Calculated properties

* GaNb4C2P [P-6m2], (11-20) surface plane, d_slab = 4.8 Å: optB88-vdW N(E) within ~0.2 eV of EF 0.629 states/eV per atom
* β1-trinickel silicide, In(Ni), on 1 of 24 sublattice sites: AM05 (remark: doubtful: it includes the strain energy of another functional's geometry) substitution energy 2.07 eV
* In2Ga2B2AsSb5 [Pmm2]: PET-OMAD-S (machine-learned potential) mean atomic volume 25.2 Å³/atom
* NiMoTi6 [I4/mmm]: EAM (force field) (remark: doubtful: it relaxed to a cell whose proportions differ from the given one's by over 8%) mean atomic volume 16.7 Å³/atom
* RuY2F2 [I4/mmm], (100) surface plane, d_slab = 12.2 Å: vdW-DF2 (remark: doubtful) N(E) within ~0.2 eV of EF 0.214 states/eV per atom
* Zn3Cd2S3Se2 [Cm], V(S)× (next to 1 Cd and 3 Zn), relative to the pure elements, supercell of 30 atoms: GAM (remark: doubtful: it includes the strain energy of another functional's geometry) formation enthalpy 2.61 eV
* Rh2Cr2C [R-3m], (10-11) surface plane, d_slab = 9.3 Å: r²SCAN (remark: doubtful) magnetization M 0.28 μ_B/atom
* Al3RuNb2, (10-10)-cut slab, ≈13-Å-thick layer with the outermost Al substituted by Ti, indices in the ordered crystal's lattice basis: HSE N(E) within ~0.2 eV of EF 0.496 states/eV per atom
* Sn6Pb2Se5S3 [Cm]: DFT-LDA calculated bandgap energy 0.43 eV
* In2AlCo3Ir3Hf3 [Imm2]: HSE magnetization M 0.25 μ_B/atom
* ordered Sn0.25Ge0.75P [C2/m]: rev-vdW-DF2 E_mix (ref. GeP and SnP, both R-3m) 20.65 meV/atom
* Pt2Pd8Bi [C2/m]: PET-OMAD-S (machine-learned potential) isotropic shear modulus μ (Hill approximation) 43.77 GPa, modulus of elasticity (Hill average) 121.7 GPa, νH 0.390, vL (polycrystal) 4.126 km/s, transverse wave speed cT in a polycrystalline solid 1.752 km/s, Debye temperature ΘD from the average sound velocity 237.2 K
* Re2Mo2S5Te3 [Pm], V(Te)× (site 3 of 3), 48 atoms/cell: HSE N(E) within ~0.4 eV of EF 0.230 states/eV per atom
* zirconium triselenide (ZrSe3) [P2_1/m], Ti(Se) (site 3 of 3), on 1 of 24 sublattice sites: rVV10 N(E) within ~0.4 eV of EF 0.279 states/eV per atom, spin polarization around the Fermi energy 14.75 %, total spin magnetic moment of the cell 1.967 μ_B, highest spin magnetic moment among all atomic sites 0.962 μ_B
* Pt4NiCu5 [C2/m], (110) surface, 10.9 Å film: HSE (remark: doubtful: it includes the strain energy of another functional's geometry) surface energy 1.91 J/m^2
* V2Ta3C5 [C2/m], (100) surface plane, d_slab = 8.9 Å: HSE calculated bandgap energy 0.00 eV